DFT results

- bare tungsten(110), reaction MoCp2H2 → MoH(C5H5)2* + H* (MoCp2H2 = bis(cyclopentadienyl)dihydridomolybdenum) at a full inhibitor layer of aniline (bound by aniline → C6H6N* + ½ H2; 2.7 per nm²), less one molecule per cell,, at a gas pressure of 10 Pa, in a 1.48 nm² simulation cell: transition-state theory on r2SCAN+rVV10 (remark: not checked against measurements; assumes that the H is carried off; from a constrained structure, not a true saddle; other bonds change too; with estimated vibrations) log10 of the net rate per site in s⁻¹, ignoring competing reactions (150 °C) 4.2, log10 of the net rate per site in s⁻¹, ignoring competing reactions (250 °C) 4.2, log10 of the net rate per site in s⁻¹, ignoring competing reactions (350 °C) 4.1
- a-HfO2 with a surface OH coverage of 6.7 per nm², reaction O-[C2H6ClSi]* + Hf(NMe2)4 → O-Hf(NMe2)3* + [C2H6ClSi]NMe2 (Hf(NMe2)4 = tetrakis(dimethylamido)hafnium) at a full inhibitor layer of dichlorodimethylsilane (bound by SiMe2Cl2 + H* → SiC2H6Cl* + HCl; 3.3 per nm²), at a gas pressure of 10 Pa, in a 1.19 nm² simulation cell: transition-state theory on HSE06-D3(BJ)//r2SCAN+rVV10 (remark: not checked against measurements; a higher saddle may lie on the way; an unconfirmed saddle; one patch of a glass that a learned potential made; other bonds change too; the separated products may be too high; with estimated vibrations) log10 of the net rate per site in s⁻¹, ignoring competing reactions (150 °C) -16.1, log10 of the net rate per site in s⁻¹, ignoring competing reactions (250 °C) -13.8, log10 of the net rate per site in s⁻¹, ignoring competing reactions (350 °C) -12.3